Computed values

Crystal & Space group & System & Functional & Result \\
\hline
C$_4$SiTaTi$_2$ (11-20) surface & P3m1, #156 & thickness t = 8.2 Å & MGGAC & electron work function 3.56 eV \\
AgHg$_2$InSe$_4$ & I-42m, #121 & $\mathrm{Se_{i}}$ (q = 0) center, simulation box of 32 atoms & HISS & calculated maximum bandgap in the neighbourhood of the Fermi energy 0.953 eV; calculated energy separation between the highest filled and lowest empty states 0.953 eV \\
CuGa$_2$Pd$_3$ & P4/mmm, #123 & $\mathrm{Pt_{Cu}}$ center, substitution level 1/4 & SevenNet-0 (machine-learned potential) & substitution energy -0.09 eV \\
AlRbS$_2$ (110) surface & Ama2, #40 & thickness t = 10.5 Å & HSE12+SOC & calculated smallest valence-to-conduction band gap at the same k-point 3.921 eV \\
BaFeSi$_3$ (100) surface & I4mm, #107 & thickness t = 6.4 Å & PBEsol+SOC & net spin moment 0.23 μB/atom \\
Lu$_4$O$_{12}$Zr$_3$ & P-1, #2 & $\mathrm{Zr_{Lu}}$ (q = 0) center (site 1 of 2), simulation box of 38 atoms & r2SCAN & net spin magnetization integrated over the cell 1 Bohr magnetons; highest spin moment of any atom 0.248 Bohr magnetons \\
Ga$_3$Sr$_2$ & Cmcm, #63 & $\mathrm{H_{i}}$ (q = 0) center, simulation box of 50 atoms & v2-sregTM & D(E) averaged from about 0.4 eV below to about 0.4 eV above E$_F$ 0.585 states/eV per atom \\
Al2NP & R3m & (11-20) surface, 3.5 Å film & r2SCAN & electron affinity 2.97 eV \\